At the r2SCAN meta-GGA level, PtRh₂Ru in R3̄m shows a reflectance (450 nm) of 75 %, a reflectance (550 nm) of 79 %, a reflectance (633 nm) of 81 % and a reflectance (650 nm) of 81 %.